Calculated properties

crystal, space group, method, remark, ν (strongest IR line) [cm-1]
hexagonal BaFe₂O₄ (barium monoferrite), "P6₃, no. 173", r²SCAN, with a line 92% as strong at 655 cm⁻¹, 617